Simulation summary

crystal	space group	functional	mean density of states in a window of roughly ±0.4 eV centred on EF [states/eV per atom]	spin polarization around the Fermi energy [%]	G_VRH [GPa]	E_VRH [GPa]	ω_max(Γ) of the simulation cell [cm-1]	maximum atom-resolved spin moment [μ_B]
K₂Ti₂F₄Br₃Cl	No. 107	GGA-PBEsol	0.405	96.23	24.55	62.98	473.8	0.761